crystal & case & functional & remark & apparent activation energy relative to the gas-phase reactant [eV] \\
\hline
reaction Ru(acac)2(CO)2* → Ru(CH3C(O)CHC(CH2)O)(acac)(CO)2* + H* on Ru(10-15) precovered with 1.2 acac per nm² & 1.69 nm² cell, acac: acetylacetonate & RPBE//rev-vdW-DF2 & any barrier to entering the layer is left out & 2.04 \\